Calculated properties

formula, symmetry, experimental value, method, remark, formation energy [eV/atom]
SrPdO3, Cmcm, -, DFT-LDA, -, -1.97
alpha-PbO2-type SnO2, Pbcn, "SnO2 (rutile, P42/mnm): formation enthalpy -138.8 kcal/mol", DFT (PBEsol), -, -1.73
Hf2IrSi2, P4/mbm, -, DFT-LDA, doubtful: it includes the strain energy of another functional's geometry, -1.02
Zr2PdSe6, C2/m, -, BEEF-vdW, doubtful: it includes the strain energy of another functional's geometry, -0.85